{"formula": "cubic ordered Mg0.75Cd0.25Te (1 1 0)", "sg": "P-43m, No. 215", "xc": "r2SCAN+rVV10", "surface formation energy [J/m2]": 0.5}
{"formula": "Cs2Te", "sg": "Fm-3m", "case": "(110) surface", "xc": "r2SCAN+rVV10", "surface formation energy [J/m2]": 0.2}
{"formula": "Na3LiCd2Bi2O", "sg": "Immm", "case": "(015) surface", "xc": "r2SCAN+rVV10", "surface formation energy [J/m2]": 0.5}
{"formula": "orthorhombic chromium cobalt silicide (CrCoSi)", "sg": "Pnma, No. 62", "case": "(2 0 1) face", "xc": "r²SCAN", "surface formation energy [J/m2]": 2.5}
{"formula": "cubic niobium vanadium germanide (Nb6VGe)", "sg": "Pm-3, No. 200", "case": "(1 1 0) face", "xc": "r²SCAN", "surface formation energy [J/m2]": 2.4}
{"formula": "dry ice (carbon dioxide)", "case": "(1 1 1) face", "xc": "r²SCAN", "surface formation energy [J/m2]": 0.1}
{"formula": "CeHSe", "sg": "I41md", "case": "(112) surface", "xc": "r²SCAN", "surface formation energy [J/m2]": 0.8}
{"formula": "Cs8CrO5(N3)3F", "sg": "P1", "case": "(101) surface, no spin", "xc": "r2SCAN+rVV10", "surface formation energy [J/m2]": 0.2}
{"formula": "orthorhombic chromium thorium nitride (CrTh2N3)", "sg": "Immm, No. 71", "case": "(0 0 1) face", "xc": "PBEsol", "surface formation energy [J/m2]": 1.4}
{"formula": "orthorhombic sodium antimonate (1 3 0)", "sg": "Ima2, No. 46", "xc": "r²SCAN", "surface formation energy [J/m2]": 0.1}
{"formula": "rhombohedral lithium germanide (LiGe)", "sg": "R-3m, No. 166", "case": "(20-25) face", "xc": "r²SCAN", "surface formation energy [J/m2]": 0.4}
{"formula": "tetragonal cesium magnesium telluride (Cs2MgTe2)", "sg": "P-4m2, No. 115", "case": "(1 1 3) face", "xc": "r2SCAN+rVV10", "surface formation energy [J/m2]": 0.2}
{"formula": "Ba8Mn8O21", "sg": "C2", "case": "(11-2) surface", "xc": "r²SCAN", "remark": "may be polar", "surface formation energy [J/m2]": 1.1}
{"formula": "hexagonal vanadium monosulfide (10-12)", "sg": "P63/mmc, No. 194", "xc": "r²SCAN", "surface formation energy [J/m2]": 1.2}
{"formula": "Mn6CoGe", "sg": "Amm2", "case": "(100) surface", "xc": "r²SCAN", "surface formation energy [J/m2]": 1.6}
{"formula": "triclinic beryllium nickel aluminum oxide (Be4Ni3Al5O16)", "sg": "P1, No. 1", "case": "(1 0 3) face", "xc": "r²SCAN", "remark": "may be polar", "surface formation energy [J/m2]": 2.0}